CH₃N(C)CH₂CNC* on Co(0001) / rev-vdW-DF2 / shortest interfacial C–Co bond, adsorbate C to surface Co 1.80 Å / maximum C-N bond length within the adsorbate 1.46 Å / d(C–C) in the adsorbate 1.52 Å
CCC(ads) on CoAl(110) with Al/Co termination / rev-vdW-DF2 (remark: the program warned about an electronic state) / shortest interfacial C–Co bond, adsorbate C to surface Co 1.86 Å / shortest interfacial C–Al bond, adsorbate C to surface Al 2.15 Å / d(C–C) in the adsorbate 1.35 Å
CH₃C(CH₂)N(ads) on CoSi(100) with Co/Si termination / rev-vdW-DF2 / shortest interfacial C–Co bond, adsorbate C to surface Co 2.06 Å / shortest interfacial N–Si bond, adsorbate N to surface Si 1.77 Å / shortest interfacial N–Co bond, adsorbate N to surface Co 1.99 Å / maximum C-H bond length within the adsorbate 1.11 Å / d(C–C) in the adsorbate 1.49 Å / d_C–N of the adsorbed species 1.31 Å
CNH(ads) on CoSi₂(110) with Co/Si termination / rev-vdW-DF2 / shortest interfacial C–Co bond, adsorbate C to surface Co 1.78 Å / d_C–N of the adsorbed species 1.19 Å / d_N–H of the adsorbed species 1.01 Å